Computed values

When Co on Zr's site in monoclinic ZrO2 (space group P21/c) (charge +2, spin 5/2, about C1 symmetry, nucleus: Zr with 7 O at 2.02 to 2.28 Å, 3.93 Å from the atom with the most spin) is calculated with r2SCAN on HSE06 geometries (remark: hardly checked against measurements for such a metal; a lower, rearranged state exists; the ground state is unsure; the isotropic part is numerically unsure by about 3 MHz; the isotropic part lacks core polarization; in a test radical the isotropic part was over 25% off the all-electron value), the isotropic component of the ⁹¹Zr hyperfine tensor is 3.56 MHz.